Calculated properties

| compound | symmetry | functional | result |
|---|---|---|---|
| Ti2PuBaO6 | Pmmm | hybrid DFT (HSE06) | calculated energy gap for one spin direction 4.56 eV |
| HfAgKF6 | P312 | r2SCAN + SOC | SOC-induced valence-band spin splitting 0.00 meV; spin splitting of the conduction band 0.00 meV |
| Sc6Ge2Se3S | C2/m | DFT (r2SCAN) | average interband ε₂ between 800 and 2500 nm 7.6 |
| RuCaSr2O6 | P2_1/c | hybrid DFT (HSE06) | calculated minimum direct energy gap 1.25 eV |
| CrCu2Na2Se4 | C2/m | hybrid DFT (HSE06) | calculated band gap 0.0 eV |
| C18H12CoN2S2 | P2_1/c | r2SCAN+rVV10 | per-atom electron population of the occupied C(2p) states 2.6; centroid of the occupied C 2p PDOS (E_VBM = 0) -6.03 eV; per-atom electron population of the occupied S(3p) states 4.4; centroid of the occupied S 3p PDOS (E_VBM = 0) -3.19 eV |
| MgCo4P2 | P42/mnm | DFT (r2SCAN) | maximum local spin magnetic moment μ_spin within a sphere 0.80 μ_B; average spin splitting in the highest 1 eV of occupied states 0.018 eV; splitting between spin-up and spin-down bands averaged over the bottom 1 eV of empty states 0.033 eV; maximum current spin polarization 0.0 %; E(best non-AM order) − E(best AM order) 7.4 meV per magnetic atom |
| CoCu2BaSe4 | Ama2 | DFT (r2SCAN) | net magnetization 0.2 Bohr magnetons per atom |
| C16H8I2N2O2 | P2_1/c | r2SCAN + SOC | SOC-induced valence-band spin splitting 0.00 meV; spin-splitting parameter α of the valence band 0.00 eV Å; spin splitting of the conduction band 0.00 meV; linear spin-splitting coefficient of the conduction band 0.00 eV Å |
| SnCuCsF6 | P312 | hybrid DFT (HSE06) | calculated minimum direct energy gap 2.39 eV; bandgap calculated with spin–orbit coupling (SOC) 2.34 eV; calculated minimum direct band gap with spin-orbit coupling 2.34 eV |
| NbV2Mo2 | R-3m | DFT (r2SCAN) | V–Mo nearest-neighbor distance 2.64 Å; Nb–Mo nearest-neighbor distance 2.70 Å |
| Gd4N2Se2S | C2/m | DFT (r2SCAN) | Gd–N nearest-neighbor distance 2.16 Å; Gd–S nearest-neighbor distance 2.85 Å; Gd–Se nearest-neighbor distance 2.87 Å |